DFT results

| formula | space group | case | measured | theory | remark | result |
|---|---|---|---|---|---|---|
| In | I4/mmm, No. 139 | (110) surface, 12.2 Å thick | In (tetragonal, In type, I4/mmm): work function = 4.08 eV | PBE | - | WF 3.87 eV |
| WTe2 | - | sheet | - | PBE | - | unit-cell parameter a 3.490 Å; lattice parameter b 6.312 Å; height difference Δz between the highest and lowest atoms 4.179 Å |
| baddeleyite-type TiO2 | P2_1/c, No. 14 | (001) surface, 4.9 Å thick | TiO2 (phase not stated): electron affinity = 4.1 eV | HSE06 | - | conduction band minimum below the vacuum level 4.15 eV |
| ScAlSb2 | R3m | Mg substituting for Sc, 1 in 7 | - | r2SCAN | doubtful | total spin magnetic moment of the cell 0.302 Bohr magnetons; highest spin magnetic moment among all atomic sites 0.017 Bohr magnetons |
| β-Ge3N4 | P63/m | - | - | HSE06 | - | theoretical energy gap 3.38 eV |
| lead tin selenide Pb4SnSe5 | C2/m, No. 12 | neutral vacancy on the Se sublattice (site 1 of 3), simulation box of 30 atoms | - | LDA | - | theoretical widest gap in the density of states around E_F 0.621 eV; theoretical occupied-unoccupied gap 0.000 eV |
| zirconium titanium niobium nitride ZrTiNbN3 | Imm2, No. 44 | (010) surface, 4.4 Å thick | - | PET-OMAD-S (machine-learned potential) | - | surface energy per unit area 1.26 J/m² |
| Zr2SSe3 | Cm | - | - | LDA | doubtful | m_e* 0.48 mₑ |